compound; symmetry; system; theory; remark; highest phonon wavenumber at q = 0 (without LO–TO splitting) [1/cm]
Al3PAs2; I-4m2; -0.75% [100] uniaxial strain; PBE; without LO-TO splitting; 419